InGaZnO4 (space group P2/m, no. 10), technetium-on-gallium substitution, ordered cation arrangement, most stable geometry at each charge q
functional: HSE
remark: not checked against measurements
(2+/+) level relative to the valence band maximum: 2.08 eV
pressure dependence of the (+2/+1) level above E_V, d(E_T − E_V)/dP: -16 meV/GPa
rate of change with pressure of E_C − E_T for the (+2/+1) level: 39 meV/GPa

methyl-terminated amorphous SiO2 with residual OH (2.8 Si-CH3 and 1.4 OH per nm²), a model of SiOCH, reaction O-H* + Ta(NMe2)5 → O-Ta(NMe2)4* + HNMe2 (Ta(NMe2)5 = pentakis(dimethylamido)tantalum) at a full inhibitor layer of bis(dimethylamino)dimethylsilane (bound by SiMe2(NMe2)2 + H* → SiC4H12N* + C2H7N; 0.7 per nm²), 1.45 nm² supercell, gas pressure 10 Pa
functional: transition-state theory on rev-vdW-DF2//r2SCAN+rVV10
remark: not checked against measurements; from a constrained structure, not a true saddle; one patch of a glass that a learned potential made; the slab may have a lower form; with estimated vibrations
base-10 logarithm of the per-site net rate in s⁻¹ at 150 °C, assuming no competing reactions: -7.9
base-10 logarithm of the per-site net rate in s⁻¹ at 250 °C, assuming no competing reactions: -6.8
base-10 logarithm of the per-site net rate in s⁻¹ at 350 °C, assuming no competing reactions: -6.0

Si(100)-(2×1), with one OH and one H on each dimer, and every OH on the same side of the row, etch step (*Si)2(*SiH)Si(OH) + HBr(g) → (*Si)2SiBr(OH) + *SiH2 (HBr breaking the Si-Si dimer bond), 1.18 nm² cell
functional: r2SCAN+rVV10
remark: this method missed its lab check on barriers
activation barrier relative to the adsorbed state: 1.00 eV
transition state energy with respect to the separated reactants: 0.49 eV
activation energy of the reverse reaction: 1.53 eV

bare Ru(0001) surface, (2,4-dimethylpentadienyl)(ethylcyclopentadienyl)ruthenium adsorbed, 1.01 nm² surface unit cell
functional: r2SCAN+rVV10
remark: crowded by its periodic images; the adsorbed molecule has a nearly broken bond
change in surface dipole moment per simulation cell upon adsorption (positive when its positive end faces outward): 0.94 e Å
work-function shift on adsorption: -1.72 eV
adsorption-energy ZPE correction: -0.26 eV
harmonic-limit adsorption entropy at 250 °C, 1 bar: -221 J/(mol K)

HI on Cl-precovered Mo(110) (8.9 Cl/nm²), 1.12 nm² surface supercell
functional: r2SCAN+rVV10//rev-vdW-DF2
remark: the same calculation in rev-vdW-DF2 missed its lab check on clean surfaces; an adsorbed state may be short-lived; it binds differently on the clean surface
change in E_ads with respect to the pristine surface (positive = less strongly bound): 0.77 eV

monoclinic HfO2 (space group P21/c), interstitial Au, charge +3, atom: O with 1 Au at 1.99 Å and 3 Hf at 2.17 to 2.28 Å, 2.0 Å from the defect
functional: r2SCAN ΔSCF
remark: such values missed their lab check
O 1s binding energy shift with respect to the corresponding site in the pristine bulk: 1.83 eV
ΔE_B(O 1s) relative to the perfect-crystal O site average: 1.58 eV
O 1s initial-state CLS vs. the equivalent site in defect-free bulk: 2.20 eV
core-hole screening component of the oxygen 1s XPS chemical shift vs. the same crystallographic site in the defect-free crystal: -0.37 eV